Calculated properties

- orthorhombic BaIrIn$_{4}$ [No. 51]: DFT-r2SCAN real part of the relative permittivity at 633 nm -4.5, ε$_{2}$ at 633 nm 29
- Ca2Ag4Zn5 [Fmmm]: DFT-r2SCAN ΔH$_{f}$ -0.2 eV per atom
- rhombohedral MgTiNi$_{2}$Sn$_{2}$ [No. 160]: DFT-r2SCAN lightness (L*) 76, color coordinate a* 1, colour coordinate b* -2, metric chroma C*$_{ab}$ 2
- tetragonal CoNi$_{4}$Al$_{5}$ [No. 123]: DFT-r2SCAN lightness (L*) 67, color coordinate a* 6, colour coordinate b* -9, metric chroma C*$_{ab}$ 11
- triclinic NiIn$_{2}$Se$_{4}$ [No. 1]: r2SCAN+rVV10 average net Bader charge per Ni atom 0.65 e, average net Bader charge per In atom 1.10 e, average net Bader charge per Se atom -0.71 e
- hexagonal Sc$_{2}$Ir$_{3}$Al [No. 194]: DFT-r2SCAN closest Ir–Al contact distance 2.50 Å, closest Sc–Ir contact distance 2.83 Å
- monoclinic double perovskite Sr$_{2}$CrSbO$_{6}$ [No. 12]: r2SCAN+U net magnetic moment μ 0.0 Bohr magnetons per atom
- monoclinic Sr$_{2}$CuAu$_{2}$ [No. 12]: DFT-r2SCAN Cu 3d orbital occupancy per atom 9.9, mean energy of the filled copper 3d states measured from the Fermi level -2.64 eV, Au 5d orbital occupancy per atom 9.8, mean energy of the filled gold 5d states measured from the Fermi level -4.76 eV
- trigonal LaCrReO$_{6}$ [No. 163]: r2SCAN+U calculated direct band gap 0.36 eV, calculated band-gap energy (incl. SOC) 0.29 eV
- monoclinic C$_{4}$H$_{6}$CdO$_{2}$S$_{4}$ [No. 15]: r2SCAN+rVV10 m$_{e}$* 3.40 mₑ
- SrPt(BO3)2 [R-3]: r2SCAN + spin-orbit coupling spin-orbit-induced spin splitting in the valence band 0.00 meV, VB spin-splitting coefficient α 0.00 eV Å, SOC-induced conduction-band spin splitting 0.00 meV, spin-splitting parameter α of the conduction band 0.00 eV Å
- rhombohedral Sc$_{4}$CuAgGa$_{2}$ [No. 166]: DFT-r2SCAN product of resistivity and electron mean free path along the least favourable axis 17.6 ×10⁻¹⁶ Ω m²
- cubic FrTlCl$_{3}$ [No. 225]: r2SCAN+rVV10 valence-band separation E$_{v1}$ − E$_{v2}$ 1.52 eV
- orthorhombic Ca$_{8}$Mg$_{2}$Sn [No. 71], 119Sn Mössbauer spectrum: DFT-r2SCAN Sn Mössbauer isomer shift with respect to CaSnO$_{3}$ or SnO$_{2}$ 1.91 mm/s, nuclear quadrupole splitting of Sn 1.10 mm/s, V$_{zz}$(Sn) -11.9 ×10²¹ V/m², EFG asymmetry parameter η at the Sn site 0.86
- monoclinic NiV$_{2}$O$_{6}$·4H$_{2}$O [No. 15]: r2SCAN+U volume 10 Å3/atom
- orthorhombic NbW$_{3}$Mo$_{2}$ [No. 74]: DFT-r2SCAN Mo–Mo nearest-neighbor distance 2.70 Å, closest W–Mo contact distance 2.73 Å, W–W nearest-neighbor distance 2.74 Å, closest Nb–Mo contact distance 2.77 Å
- monoclinic Li$_{4}$(OH)$_{3}$Cl [No. 11]: DFT-r2SCAN compression modulus 24 GPa
- tetragonal MgInVO$_{4}$ [No. 91]: r2SCAN+U average net Bader charge per Mg atom 1.76 e, average net Bader charge per In atom 1.86 e, average net Bader charge per V atom 1.96 e, average net Bader charge per O atom -1.39 e
- monoclinic TiNb$_{3}$O$_{2}$Cl$_{7}$ [No. 15]: r2SCAN+U effective hole mass parallel to b 3.6 mₑ, hole effective mass m$_{h}$* at 6° from [100] 3.8 mₑ, hole mass 6° off the ab-plane normal 5.2 mₑ
- orthorhombic In$_{2}$S$_{3}$ [No. 44]: r2SCAN+rVV10 V$_{zz}$(In) -9.96 ×10²¹ V/m², EFG asymmetry parameter η at the In site 0.13, unsigned quadrupole coupling constant (QCC) of In 186 MHz, max. NQR freq. (In) 30.9 MHz
- monoclinic RbCuTe [No. 12]: r2SCAN+rVV10 m$_{e}$* 0.24 mₑ
- SrMnS2 [P21/c]: DFT-r2SCAN average Bader volume of Sr 19.0 Å3, average Bader volume of Mn 13.2 Å3, average Bader volume of S 30.5 Å3
- monoclinic LiBaTaS$_{4}$ [No. 11]: r2SCAN+rVV10 calculated band gap E$_{g}$ 2.5 eV
- monoclinic FrCrBr$_{3}$ [No. 12]: r2SCAN+U+rVV10 m$_{e}$* 3.10 mₑ